1. intermetallic Sr₂Au₂In (P4/mbm, #127): r2SCAN In quadrupolar coupling magnitude 96.1 MHz, highest ν_NQR(In) 16.0 MHz